First-principles data

tetragonal NbPt (P4/mmm)
functional: PBEsol
average DOS within approximately ±0.2 eV of the Fermi level: 0.586 states/eV per atom
average electron speed at the Fermi level: 6.240 10⁵ m/s
Hill-averaged shear modulus GH: 128.3 GPa
Hill Young's modulus EH: 330.1 GPa
C11: 475.0 GPa
C12: 94.30 GPa